Crystal  Space group  System  lab value  Method  Result
CoFe  P21/m  (010) surface, 9.9 Å film  -  AM05  work function 4.68 eV
SnS2  Fd-3m  neutral S-on-Sn antisite, 48-atom cell  SnS2 (P-3m1): band gap = 2.2 eV (n-type)  PBE+D3  calculated widest gap near the Fermi level 1.197 eV; calculated gap between filled and empty levels 1.197 eV